PET-OMat-S (machine-learned potential) predicts that Ir3Co2 [No. 166] has a volume of 13 Å³ per atom.

GAM gives ordered ZrNbTa2Si0.5Ge1.5 [No. 107] a volume of 18 Å³ per atom.

PBEsol predicts that Bi3As5Se12 [No. 6] has a volume of 26 Å³ per atom.

PBEsol gives Sr2Pd6Sn [No. 12] a volume of 20 Å³ per atom.

PET-OMat-S (machine-learned potential) gives TaNbPt6 [Pmm2] a volume of 16 Å³ per atom.

rev-vdW-DF2 predicts that W2TiMoS8 [No. 25] has a volume of 18 Å³ per atom.

PBEsol gives Ba5Ca [No. 38] a volume of 54 Å³ per atom.

r2SCAN predicts that Sr2PdO4 [No. 55] has a volume of 14 Å³ per atom.

r2SCAN gives MgRh2Al [No. 225] a volume of 14 Å³ per atom.

EAM (force field) predicts that TiMo6 [No. 12] has a volume of 16 Å³ per atom.

r2SCAN gives ZnW2Cu12 [No. 12] a volume of 12 Å³ per atom.

r2SCAN gives CoAgCu [No. 10] a volume of 13 Å³ per atom.

MACE-MPA-0 (machine-learned potential) predicts that NpSe [No. 225] has a volume of 24 Å³ per atom.

r2SCAN gives FrCuAs [C2/m] a volume of 33 Å³ per atom.

WC predicts that MgHgS2 [Pmn21] has a volume of 24 Å³ per atom.

r2SCAN gives Zr8N8TeSe3 [Imm2] a volume of 16 Å³ per atom.